- gas-phase dissociation Hdmap → CH3CH(CH2)OH + NMe2, parent molecule: 1-dimethylamino-2-propanol: r2SCAN-D4//ωB97X-D3(BJ) (remark: not checked against measurements) bond dissociation energy at 0 K 3.03 eV
- reaction SOCl₂(g) → SCl₂(g) + O(g): B2GP-PLYP-D3(BJ)//ωB97X-D3(BJ) (remark: not checked against measurements) bond dissociation energy at 0 K 4.32 eV